Computed values

With r²SCAN, we obtain for Pd5CuP (space group P4/mmm) a resistivity–mean free path product along the worst axis of 12.2 ×10⁻¹⁶ Ω m².
Calculations on TbAl intermetallic (space group Pbcm) with r²SCAN yield a resistivity–mean free path product along the worst axis of 53.8 ×10⁻¹⁶ Ω m².